Simulation summary

| formula | symmetry | method | net magnetic moment [μB per atom] |
|---|---|---|---|
| monoclinic CsRbAgNbS$_4$ | C2/c | r2SCAN+rVV10 | 0.00 |
| tetragonal Ag$_3$CuAl$_4$Ge$_4$S$_{16}$ | P$\bar{4}$ | DFT-HSE06 | 0.00 |